First-principles data

AM05 predicts that a Ga_Mg center in Al3Ag4MgCa2 (space group P-4m2, No. 115) (1/4 substitution) (remark: doubtful: it includes the strain energy of another functional's geometry) has a substitution energy E_sub of -0.10 eV. r²SCAN predicts that InCuSc (space group P31m, No. 157) has a density of states within about 0.4 eV of the Fermi energy of 0.434 states/eV per atom. HSE06 gives the (11-20) surface of Fe2Co (space group P-6m2) (6.1 Å film) (remark: doubtful) a work function φ of 3.93 eV. GGA-PBEsol gives MoVSi (space group P-62m, No. 189) a C33 of 319.1 GPa, a C44 of 131.8 GPa, a polycrystalline Poisson's ratio ν (Hill average) of 0.305, a longitudinal wave speed c_L in a polycrystal of 7.178 km s⁻¹, a speed of sound (shear waves, polycrystal) of 3.802 km s⁻¹ and a Debye temperature from elastic constants of 531.5 K. r²SCAN predicts that a (110) slab of cesium hexachlororuthenate(IV) (space group Fm-3m, No. 225) (10.7 Å thick) has an E_vac − E_CBM of 5.78 eV. r²SCAN predicts that the (10-10) surface of CaHgSn (space group P63mc) (16.6 Å film) has a surface energy σ of 0.97 J m⁻². GGA-PBEsol gives Al3Au3La (space group Pmmn, No. 59) an incompressibility of 110 GPa. HSE06 predicts that the (110) Ge5Te6 surface (space group C2/m, No. 12) (17.5 Å thick) (remark: doubtful: this k-mesh is coarse for a metal) has a work function φ of 5.02 eV.